| crystal | symmetry | case | theory | result |
|---|---|---|---|---|
| Ta5Pt | Cmmm, #65 | (010) surface plane, film thickness 13.5 Å | PBEsol | WF 4.7 eV |
| YHBrI | R3m | - | rev-vdW-DF2 | electron effective mass m* 0.96 m₀ |
| Ti5Nb3CN7 | Cm, #8 | point defect W(Nb) (site 2 of 2), 1/6 substitution | MACE-MPA-0 (machine-learned potential) | substitution energy E_sub 1.5 eV |
| LuH2O2Cl | Pnma, #62 | point defect N(O) (site 1 of 2), 1/16 substitution | r²SCAN+D3(BJ)-ATM | net spin magnetic moment per cell 1 Bohr magnetons |